When a pair of neutral Sc and Te atoms in vacuum (most stable electronic state found) is calculated with scalar-relativistic r2SCAN, the energy spacing of the two most stable electronic configurations identified at an interatomic distance of 0.3 Å is 0.23 eV, the energy spacing of the two most stable electronic configurations identified at an interatomic distance of 0.5 Å is 0.73 eV, the energy spacing of the two most stable electronic configurations identified at an interatomic distance of 0.8 Å is 0.35 eV, the energy spacing of the two most stable electronic configurations identified at an interatomic distance of 1.1 Å is 0.19 eV, the energy spacing of the two most stable electronic configurations identified at an interatomic distance of 1.2 Å is 0.95 eV and the energy spacing of the two most stable electronic configurations identified at an interatomic distance of 1.3 Å is 0.51 eV. When a pair of neutral Xe and Ta atoms in vacuum (most stable electronic state found) is calculated with scalar-relativistic r2SCAN, the energy spacing of the two most stable electronic configurations identified at an interatomic distance of 2 Å is 0.09 eV, the energy spacing of the two most stable electronic configurations identified at an interatomic distance of 2.2 Å is 0.12 eV, the energy spacing of the two most stable electronic configurations identified at an interatomic distance of 2.4 Å is 0.13 eV, the energy spacing of the two most stable electronic configurations identified at an interatomic distance of 2.6 Å is 0.10 eV, the energy spacing of the two most stable electronic configurations identified at an interatomic distance of 2.8 Å is 0.05 eV and the energy spacing of the two most stable electronic configurations identified at an interatomic distance of 3 Å is 0.02 eV. We ran scalar-relativistic r2SCAN on a pair of neutral Si and Sn atoms in vacuum (most stable electronic state found) and found that its energy spacing of the two most stable electronic configurations identified at an interatomic distance of 0.4 Å is 0.84 eV, its energy spacing of the two most stable electronic configurations identified at an interatomic distance of 0.5 Å is 0.08 eV, its energy spacing of the two most stable electronic configurations identified at an interatomic distance of 0.6 Å is 0.76 eV, its energy spacing of the two most stable electronic configurations identified at an interatomic distance of 1.8 Å is 0.43 eV, its energy spacing of the two most stable electronic configurations identified at an interatomic distance of 2 Å is 0.31 eV and its energy spacing of the two most stable electronic configurations identified at an interatomic distance of 2.2 Å is 0.34 eV. When a pair of neutral C and Ta atoms in vacuum (most stable electronic state found) is calculated with scalar-relativistic r2SCAN, the energy spacing of the two most stable electronic configurations identified at an interatomic distance of 0.2 Å is 0.06 eV, the energy spacing of the two most stable electronic configurations identified at an interatomic distance of 0.25 Å is 0.68 eV, the energy spacing of the two most stable electronic configurations identified at an interatomic distance of 0.45 Å is 0.97 eV, the energy spacing of the two most stable electronic configurations identified at an interatomic distance of 0.5 Å is 0.29 eV, the energy spacing of the two most stable electronic configurations identified at an interatomic distance of 0.6 Å is 0.56 eV and the energy spacing of the two most stable electronic configurations identified at an interatomic distance of 0.9 Å is 0.32 eV. When a pair of neutral Ag and Re atoms in vacuum (most stable electronic state found) is calculated with scalar-relativistic r2SCAN, the energy spacing of the two most stable electronic configurations identified at an interatomic distance of 1.6 Å is 0.84 eV, the energy spacing of the two most stable electronic configurations identified at an interatomic distance of 1.8 Å is 0.09 eV, the energy spacing of the two most stable electronic configurations identified at an interatomic distance of 2 Å is 0.33 eV, the energy spacing of the two most stable electronic configurations identified at an interatomic distance of 2.2 Å is 0.37 eV and the energy spacing of the two most stable electronic configurations identified at an interatomic distance of 2.4 Å is 0.35 eV. We ran scalar-relativistic r2SCAN on a pair of neutral Rb and Os atoms in vacuum (most stable electronic state found) and found that its energy spacing of the two most stable electronic configurations identified at an interatomic distance of 0.35 Å is 0.74 eV, its energy spacing of the two most stable electronic configurations identified at an interatomic distance of 0.4 Å is 0.38 eV, its energy spacing of the two most stable electronic configurations identified at an interatomic distance of 1 Å is 0.44 eV, its energy spacing of the two most stable electronic configurations identified at an interatomic distance of 1.4 Å is 0.35 eV, its energy spacing of the two most stable electronic configurations identified at an interatomic distance of 1.5 Å is 0.21 eV and its energy spacing of the two most stable electronic configurations identified at an interatomic distance of 1.6 Å is 0.61 eV. When an isolated pair of neutral C and Mo atoms (lowest electronic state found) is calculated with scalar-relativistic r2SCAN, the energy spacing of the two most stable electronic configurations identified at an interatomic distance of 0.7 Å is 0.15 eV, the energy spacing of the two most stable electronic configurations identified at an interatomic distance of 0.8 Å is 0.05 eV, the energy spacing of the two most stable electronic configurations identified at an interatomic distance of 0.9 Å is 0.33 eV, the energy spacing of the two most stable electronic configurations identified at an interatomic distance of 1 Å is 0.83 eV, the energy spacing of the two most stable electronic configurations identified at an interatomic distance of 1.1 Å is 0.81 eV and the energy spacing of the two most stable electronic configurations identified at an interatomic distance of 1.2 Å is 0.72 eV. We ran scalar-relativistic r2SCAN on a pair of neutral Ne and Fe atoms in vacuum (most stable electronic state found) and found that its energy spacing of the two most stable electronic configurations identified at an interatomic distance of 0.25 Å is 0.21 eV, its energy spacing of the two most stable electronic configurations identified at an interatomic distance of 0.3 Å is 0.87 eV, its energy spacing of the two most stable electronic configurations identified at an interatomic distance of 0.6 Å is 0.42 eV, its energy spacing of the two most stable electronic configurations identified at an interatomic distance of 0.7 Å is 0.26 eV, its energy spacing of the two most stable electronic configurations identified at an interatomic distance of 0.8 Å is 0.78 eV and its energy spacing of the two most stable electronic configurations identified at an interatomic distance of 1 Å is 0.99 eV. When a pair of neutral Ne and Ga atoms in vacuum (most stable electronic state found) is calculated with scalar-relativistic r2SCAN, the energy spacing of the two most stable electronic configurations identified at an interatomic distance of 0.5 Å is 0.73 eV, the energy spacing of the two most stable electronic configurations identified at an interatomic distance of 0.6 Å is 0.66 eV, the energy spacing of the two most stable electronic configurations identified at an interatomic distance of 0.7 Å is 0.48 eV, the energy spacing of the two most stable electronic configurations identified at an interatomic distance of 0.8 Å is 0.04 eV, the energy spacing of the two most stable electronic configurations identified at an interatomic distance of 2.2 Å is 0.89 eV and the energy spacing of the two most stable electronic configurations identified at an interatomic distance of 2.4 Å is 0.61 eV. When an isolated pair of neutral Co and In atoms (lowest electronic state found) is calculated with scalar-relativistic r2SCAN, the energy spacing of the two most stable electronic configurations identified at an interatomic distance of 1.5 Å is 0.10 eV, the energy spacing of the two most stable electronic configurations identified at an interatomic distance of 1.6 Å is 0.57 eV, the energy spacing of the two most stable electronic configurations identified at an interatomic distance of 1.8 Å is 0.58 eV, the energy spacing of the two most stable electronic configurations identified at an interatomic distance of 2 Å is 0.21 eV and the energy spacing of the two most stable electronic configurations identified at an interatomic distance of 2.2 Å is 0.25 eV. When a pair of neutral Cs atoms in vacuum (most stable electronic state found) is calculated with scalar-relativistic r2SCAN, the energy spacing of the two most stable electronic configurations identified at an interatomic distance of 3.75 Å is 0.50 eV and the energy spacing of the two most stable electronic configurations identified at an interatomic distance of 4 Å is 0.48 eV. We ran scalar-relativistic r2SCAN on an isolated pair of neutral Zn and Mo atoms (lowest electronic state found) and found that its energy spacing of the two most stable electronic configurations identified at an interatomic distance of 1.4 Å is 0.23 eV, its energy spacing of the two most stable electronic configurations identified at an interatomic distance of 1.5 Å is 0.16 eV, its energy spacing of the two most stable electronic configurations identified at an interatomic distance of 1.6 Å is 0.50 eV, its energy spacing of the two most stable electronic configurations identified at an interatomic distance of 1.8 Å is 0.07 eV and its energy spacing of the two most stable electronic configurations identified at an interatomic distance of 2 Å is 0.58 eV. When a pair of neutral Fe and Sb atoms in vacuum (most stable electronic state found) is calculated with scalar-relativistic r2SCAN, the energy spacing of the two most stable electronic configurations identified at an interatomic distance of 2 Å is 0.07 eV and the energy spacing of the two most stable electronic configurations identified at an interatomic distance of 2.2 Å is 0.12 eV. When an isolated pair of neutral Pd and In atoms (lowest electronic state found) is calculated with scalar-relativistic r2SCAN, the energy spacing of the two most stable electronic configurations identified at an interatomic distance of 0.35 Å is 0.15 eV, the energy spacing of the two most stable electronic configurations identified at an interatomic distance of 0.4 Å is 0.59 eV, the energy spacing of the two most stable electronic configurations identified at an interatomic distance of 0.45 Å is 0.04 eV, the energy spacing of the two most stable electronic configurations identified at an interatomic distance of 0.5 Å is 0.59 eV, the energy spacing of the two most stable electronic configurations identified at an interatomic distance of 0.7 Å is 0.92 eV and the energy spacing of the two most stable electronic configurations identified at an interatomic distance of 1.2 Å is 0.21 eV. We ran scalar-relativistic r2SCAN on a pair of neutral Fe and Y atoms in vacuum (most stable electronic state found) and found that its energy spacing of the two most stable electronic configurations identified at an interatomic distance of 1.8 Å is 0.73 eV and its energy spacing of the two most stable electronic configurations identified at an interatomic distance of 2 Å is 0.87 eV. When an isolated pair of neutral Cd and Lu atoms (lowest electronic state found) is calculated with scalar-relativistic r2SCAN, the energy spacing of the two most stable electronic configurations identified at an interatomic distance of 1 Å is 0.61 eV, the energy spacing of the two most stable electronic configurations identified at an interatomic distance of 1.1 Å is 0.32 eV, the energy spacing of the two most stable electronic configurations identified at an interatomic distance of 1.2 Å is 0.03 eV, the energy spacing of the two most stable electronic configurations identified at an interatomic distance of 1.3 Å is 0.24 eV, the energy spacing of the two most stable electronic configurations identified at an interatomic distance of 1.4 Å is 0.48 eV and the energy spacing of the two most stable electronic configurations identified at an interatomic distance of 1.5 Å is 0.61 eV.